| crystal | space group | system | theory | average strain perpendicular to the loading direction [%] |
|---|---|---|---|---|
| InVC2 (indium vanadium carbide) | P3m1, no. 156 | -1% uniaxial strain along [0001] | PBE | 0.230 |